Calculated properties

* amorphous Al2O3, reaction Al-O + HCl → Al-Cl + H-O of one molecule with one Al-O bond, at one 1.88 Å bond picked for a low transition state, with the attacked Al bonded to 5 O, and the leaving O to 3 Al at angles of 94° and 131° to the bond: r²SCAN+rVV10 (remark: this method missed its lab check on reaction energies; a learned potential made the glass; other bonds change too; the search is unsure in glasses with a metal; the molecule falls apart with no barrier; the attacked bond doesn't fully break) reaction energy (from the free gas and the empty glass, negative if favourable) -0.43 eV
* SiH3(a) → SiH2(a) + H(a) on the Si-terminated (112) face of the tetragonal polymorph of WSi2: optB88-vdW//rev-vdW-DF2 (remark: not checked against measurements) reaction energy (each species adsorbed separately) -0.34 eV